A Ga atom (neighbours O at 1.91, 1.91, 1.93, 1.94 and 2.21 Å; nearest metal Ga at 2.96 Å; 3.76 Å from the defect) at an O vacancy (charge +1; the missing O was bonded to 3 Ga; nearest metals Ga at 1.6 Å, Ga at 1.9 Å, Ga at 2.3 Å, Ga at 3.0 Å and Ga at 3.7 Å) in amorphous Ga2O3 was studied in HSE06 on r2SCAN geometries (remark: not checked against measurements; a learned potential made the glass; this method's Ga and In couplings were 30 to 70% too small in two measured radicals; the isotropic part lacks core polarization; this form is never the stable one in HSE06), where its isotropic ⁶⁹Ga hyperfine coupling equals 57.5 MHz, its principal ⁶⁹Ga hyperfine value (smallest in size) equals 54.9 MHz, its principal ⁶⁹Ga hyperfine value (middle in size) equals 55.1 MHz and its principal ⁶⁹Ga hyperfine value (largest in size) equals 62.6 MHz.